DFT results

Calculations on K$_3$LiO$_6$Se$_2$ (P$\bar{3}$m1) with r2SCAN yield a highest-frequency O NQR line of 2.58 MHz.

With r2SCAN, we obtain for O$_6$Ra$_2$SnZr (Fm$\bar{3}$m) a highest-frequency O NQR line of 1.08 MHz.

With r2SCAN, we obtain for Ge$_2$LiPt$_2$Y (P$\bar{3}$m1) a highest-frequency Ge NQR line of 8.51 MHz.

With r2SCAN+rVV10, we obtain for AgCl$_6$Fr$_2$Ga (Fm$\bar{3}$m) a highest-frequency Cl NQR line of 16.3 MHz.

With r2SCAN+U+rVV10, we obtain for Cs$_2$I$_6$LiNi (P$\bar{3}$m1) a highest-frequency I NQR line of 199 MHz.

With r2SCAN, we obtain for B$_3$N$_6$NaSr$_4$ (Im$\bar{3}$m) a highest-frequency N NQR line of 0.418 MHz.

With r2SCAN, we obtain for K2PtPaO6 (Fm-3m) a highest-frequency O NQR line of 1.90 MHz.

With r2SCAN, we obtain for double perovskite Ba$_2$O$_6$SbTm a highest-frequency O NQR line of 1.26 MHz.

Calculations on Fr$_2$LiCmBr$_6$ (Fm$\bar{3}$m) with r2SCAN+rVV10 yield a highest-frequency Br NQR line of 34.3 MHz.

With r2SCAN+rVV10, we obtain for Rb2CaMgBr6 (Fm-3m) a highest-frequency Br NQR line of 45.9 MHz.

With r2SCAN, we obtain for Rb2KIrH6 (Fm-3m, cubic) a highest-frequency H NQR line of 0.070 MHz.

With r2SCAN+U, we obtain for FeNiO$_6$Sr$_2$ (Fm$\bar{3}$m) a highest-frequency O NQR line of 2.74 MHz.

Calculations on Ba$_2$LaO$_6$V (Fm$\bar{3}$m) with r2SCAN yield a highest-frequency O NQR line of 0.068 MHz.

With r2SCAN+rVV10, we obtain for Cl$_6$K$_2$LiLu (Fm$\bar{3}$m) a highest-frequency Cl NQR line of 3.92 MHz.

Calculations on Fr2NaMoI6 (Fm-3m) with r2SCAN+U+rVV10 yield a highest-frequency Mo NQR line of 0.0017 MHz, a V$_{zz}$(I) of 38.8 ×10²¹ V/m², an asymmetry parameter of the electric field gradient at I of 0.00, a magnitude of C$_Q$(I) of 645 MHz and a highest-frequency I NQR line of 194 MHz.

With r2SCAN+rVV10, we obtain for spinel CdS$_4$Y$_2$ a highest-frequency S NQR line of 4.86 MHz.